First-principles data

In7Sn5 intermetallic (space group No. 25) by HSE (remark: doubtful: it includes the strain energy of another functional's geometry) -> formation energy 0.07 eV/atom
Rb2CaCl2Br2 (space group I4/mmm) by r²SCAN (remark: doubtful) -> hole mass (harmonic mean over directions) 2.294 m_e
InAl5P3Sb3 (space group No. 156), +0.8% biaxial strain in the (0001) plane by PET-OMat-S (machine-learned potential) -> energy relative to the unstrained cell 1.162 meV/atom, mean in-plane stress, positive in tension 0.884 GPa
Pb2CrWO6 (lead chromium tungsten oxide) (space group No. 225), -0.8% uniaxial strain along [110] by GGA-PBEsol -> magnetic moment 0.20 μB/atom
RbNaRhF6 (rubidium sodium rhodium fluoride) (space group No. 149) by DFT-LDA -> magnetic moment 0.11 μB/atom
CaGeF6 (space group No. 163) by r²SCAN -> electron effective mass 0.68 m_e
Li3PSe4 (space group No. 31), -1.6% biaxial strain in the (010) plane by HSE (remark: doubtful) -> hole mass (harmonic mean over directions) 1.204 m_e
BAl2P2As (space group No. 156) by HSE (remark: doubtful) -> electron effective mass 0.31 m_e
ScSeF (space group No. 186) by PET-MAD-S 1.6 (machine-learned potential) -> bulk modulus 80 GPa
MgTi3Ru4 (space group R-3m), +2% biaxial strain in the (0001) plane by r²SCAN+SOC -> density of states within about 0.2 eV of the Fermi level 0.594 states/eV per atom, energy relative to the unstrained cell 10.15 meV/atom, mean in-plane stress, positive in tension 5.691 GPa
Mn4Fe intermetallic (space group No. 87) by MACE-MPA-0 (machine-learned potential) (remark: doubtful: it relaxed to a cell whose proportions differ from the given one's by over 8%) -> lowest optical phonon at the zone centre (negative if imaginary) 136.2 cm⁻¹
TiPtTe4 (titanium platinum telluride) (space group No. 10), at 4 GPa by r²SCAN+D3(BJ) -> lattice constant a 5.728 Å, lattice constant b 3.884 Å, lattice constant c 6.657 Å, density 8.447 g/cm³, mean distance to the nearest neighbour 2.697 Å, shortest distance from Ti to its first shell of neighbours 2.711 Å
MgSn4Se5 (magnesium tin selenide) (space group No. 166) by PET-OMat-S (machine-learned potential) -> bulk modulus 49 GPa
Ir3Pt4Cu intermetallic (space group No. 123) by GGA-PBEsol -> elastic constant C33 382.8 GPa, elastic constant C44 148.4 GPa, Poisson's ratio (Hill average) 0.323, longitudinal speed of sound in a polycrystal 4.705 km/s, transverse speed of sound in a polycrystal 2.408 km/s, elastic Debye temperature 331.3 K
Mn4HgGaC2 (manganese mercury gallium carbide) (space group No. 187) by r²SCAN -> volume 12.2 Å³/atom
AuAgIn2 (space group P3m1), at 1 GPa by r²SCAN (remark: doubtful: the cell's symmetry or starting geometry may have kept it from a lower structure) -> change in volume -3.261 %